ferroelectric orthorhombic hafnia, hydrogen interstitial neighboring tantalum substituting for hafnium | DFT-HSE06 (remark: some electrons of Ta_Hf–H_i(-5) may be the host's own) | net spin moment (charge -5): 1 μB